Formula  Space group  System  Functional  Calculated smallest direct gap [eV]  measured
Pb2SeSnTe2  Imm2  -  DFT-PBE  0.738  -
SnO (tin monoxide)  Pmn2_1  -0.5% uniaxial strain along [001]  PBE0@PBE  3.218  unstrained SnO (P4/nmm): smallest direct gap = 2.5 eV
LaLiO2  P3m1  -  DFT (LDA)  1.885  -
CGeMg4  P4/mmm  -  PBE0  0.807  -
CdI4Sn  C2/m  -  HSE06@PBE  2.773  -
AuKO6Se  P312  at 12 GPa  mBJ  2.503  -
MgO6Si2Zn  R3  -1.2% uniaxial strain along [11-20]  hybrid DFT (HSE06)  6.829  -
In2B3N5  Imm2  -  DFT (r2SCAN)  1.783  -
KNbO3 (potassium niobate)  Pm-3m  -1.2% uniaxial strain along [111]  GW (G₀W₀@PBE)  3.037  -
Br3Cs2I3Zr  R3m  +2% biaxial strain in the (0001) plane  HSE06@PBE  3.374  -
Al2GaN4Y  P-42m  on the lattice of ScGaAl2N4  hybrid DFT (HSE06)  4.322  -
ordered SnS1.75Se0.25  Cm  +1.5% biaxial strain in the (100) plane  PBE+D3(BJ)  1.138  -
NbRb3Te4  I-42m  -  DFT-PBEsol  1.428  -
ZrO2  P42/nmc  +0.75% biaxial strain in the (110) plane  GW (G₀W₀@PBE)  5.554  ZrO2 (tetragonal, P42/nmc): smallest direct gap = 5.87 eV (film, nanostructure, 5 nm layers in Al2O3 nanolaminate, Al2O3 absorption subtracted, optical transmission and reflection)
GaP (gallium phosphide)  -  -  DFT (LDA)  1.870  smallest direct gap = 2.78 eV (zincblende, 300 K)
AlBi2O6Sc  R3  -  hybrid DFT (HSE06)  4.268  -